Within r²SCAN+rVV10, a C atom (in C7H12HfNO; bonded to H, 2 C and Hf; one of 5 alike) of the adsorbed product of the step O-Hf(C5H5)(NMe2)2* + H2O → O-Hf(C5H5)(NMe2)(OH)* + HNMe2 (earlier: HfCp(NMe2)3 binds at O-H and loses NMe2 as HNMe2) on hydroxylated m-ZrO2(-111) at a bridging OH coverage of 4.5 nm⁻² (0.75 nm⁻² coverage) (remark: the product may have lower forms) is found to have a bond length C-H of 1.08 Å, a shortest bond length C-C of 1.41 Å, a longest bond length C-C of 1.42 Å, a bond length C-Hf of 2.56 Å and a height above the adsorbate-free surface's top heavy atom of 3.5 Å.

the aqueous cleavage of the Si-N bond of Si(OH)3-NH2 (a cluster model of silicon nitride) by F⁻ (3 further explicit waters, etchant at 1 mol/L, associative path) was studied in ωB97M-V/SMD//B3LYP-D4 (remark: this method missed its lab check), where its Gibbs energy of the third intermediate relative to the separated reactants (adduct, 25 °C) equals 8.9 kJ/mol, its Gibbs energy of the fourth transition state relative to the separated reactants (Si-N breaks, 25 °C) equals 15.5 kJ/mol and its Gibbs energy of the product complex relative to the separated reactants (25 °C) equals -18.5 kJ/mol.